DFT results

Crystal; Symmetry; Case; Functional; Remark; Result
C4Ta2TiW; #119; (100) face, 11.0 Å film; r2SCAN; -; "mean nearest-neighbour (NN) spacing 2.133 Å; z_max − z_min of the slab's atomic positions 9.006 Å; smallest interatomic separation 2.031 Å"
Ag2CuSn; #59; (100) face, 9.2 Å film; r2SCAN; -; "mean nearest-neighbour (NN) spacing 2.794 Å; z_max − z_min of the slab's atomic positions 7.140 Å; smallest interatomic separation 2.712 Å"
cubic cesium silver iron chloride; -; (110) face, 14.3 Å film; HSE06; not the ground state; "mean nearest-neighbour (NN) spacing 2.672 Å; z_max − z_min of the slab's atomic positions 14.29 Å; smallest interatomic separation 2.250 Å"
AuC2SiTa4; #187; (11-20) face, 4.8 Å film; r2SCAN; -; "mean nearest-neighbour (NN) spacing 2.239 Å; z_max − z_min of the slab's atomic positions 3.498 Å; smallest interatomic separation 2.045 Å"
GaLa2N3; #15; (001) face, 11.9 Å film; HSE06; -; "mean nearest-neighbour (NN) spacing 2.092 Å; z_max − z_min of the slab's atomic positions 10.87 Å; smallest interatomic separation 1.900 Å"
Sc2SeTe; #187; (11-20) face, 3.9 Å film; r2SCAN; -; "mean nearest-neighbour (NN) spacing 2.694 Å; z_max − z_min of the slab's atomic positions 3.033 Å; smallest interatomic separation 2.636 Å"
Nb8Pd; #69; (001) face, 6.9 Å film; r2SCAN; -; "mean nearest-neighbour (NN) spacing 2.776 Å; z_max − z_min of the slab's atomic positions 4.481 Å; smallest interatomic separation 2.753 Å"
Sc2Te; -; (100)-cut slab, about 8 Å thick, with Al for the outermost Sc; PBEsol; -; "mean nearest-neighbour (NN) spacing 2.873 Å; height difference Δz between the highest and lowest atoms 5.354 Å; minimum distance d_min from a substitution site to any atom in the rest of the slab 2.753 Å"